First-principles data

With r²SCAN, we obtain for the (11-20) surface plane of MgSnAs2 (space group R3m, #160) (4.3-Å-thick slab) (remark: doubtful: it includes the strain energy of another functional's geometry) a surface energy of 0.48 J/m².

Calculations on a neutral S-site vacancy (V_S) in CsGaS2-mC16 (space group C2/c, #15) (32 atoms per supercell) with HSE yield a calculated widest gap near the Fermi level of 3.260 eV and a calculated gap between filled and empty levels of 3.260 eV.

Calculations on the (010) surface of HfO2 (space group Pca21) (10.1 Å film) with GGA-PBEsol (remark: doubtful: it includes the strain energy of another functional's geometry) yield a surface energy of 1.93 J/m².

Calculations on the (001) surface plane of WGe (space group P213, #198) (10.0-Å-thick slab) with r²SCAN yield a density of states within about 0.2 eV of the Fermi level of 0.482 states/eV per atom.